When the etch step (*O)3Si(NH2) + HF(g) + H2O(g) → (*O)3SiF + H2O(g) + NH3(g) (HF replacing NH2, with H2O as the proton's relay) on (101)-oriented α-cristobalite SiO2 with 4.9 single surface silanol groups per square nanometer (1.63 nm² cell) is calculated with transition-state theory on RPBE//r2SCAN+rVV10 (remark: r2SCAN+rVV10 missed its lab check on barriers; a higher saddle may lie on the way; a proton is already shared or passed in the adsorbed state; other bonds change too), the log₁₀[k(25 °C)/s⁻¹] for reaction from the adsorbed complex is -4.0 and the log₁₀[k(600 °C)/s⁻¹] for reaction from the adsorbed complex is 6.6.